DFT results

- gas-phase reaction Zr(N(CH3)2)4 + cyclo[CH2SiH2CH2SiH2] → Zr(CH2SiH2CH2SiH2N(CH3)2)(N(CH3)2)3, second reactant: a molecular model of a carbosilane ring of two Si; surface modeled: a low-k organosilicate: ωB97X-D3(BJ) (remark: the new group bends back onto the metal, which a surface may not allow) Hirshfeld charge on the Zr in the product 0.61 e, Hirshfeld charge on the Si at the reaction site in the product 0.37 e